| Formula | Symmetry | Case | Functional | Remark | Result |
|---|---|---|---|---|---|
| ordered AlP0.8Sb0.2(100) surface | I-4 | 8.8 Å film | r2SCAN | - | calculated direct gap Eg,dir 0.866 eV |
| Pb2SeTe | I41/amd | (100) surface, 15.7 Å film | HSE06 | - | mean NN distance 3.014 Å; distance between the top and bottom atomic planes of the slab 12.88 Å; minimum interatomic distance 2.922 Å |
| PtSbSe(11-20) surface | P3m1 | 3.9 Å film | PBEsol | - | E_vac − EF 4.95 eV |
| HfO11Sr4Ti3 | Pm | - | r2SCAN | - | mean interatomic distance between titanium and its 5 nearest neighbouring atoms 1.959 Å; mean interatomic distance between hafnium and its 5 nearest neighbouring atoms 2.060 Å |
| Cd5MgS6 | R3 | - | r2SCAN | - | calculated widest band gap in the vicinity of the Fermi level 1.980 eV; calculated gap between the highest occupied and lowest unoccupied levels 1.980 eV |
| AgCo2Ru | P3m1 | - | r2SCAN | - | formation energy per atom 0.32 eV/atom |
| tetragonal TlS | I4/mcm | (100) surface, 11.5 Å film | PBEsol | - | VBM depth below vacuum 5.53 eV |
| V2RhPt3 | Pmm2 | (110) surface, 8.7 Å film | WC | doubtful: it includes the strain energy of another functional's geometry | γ_surf 2.47 J/m^2 |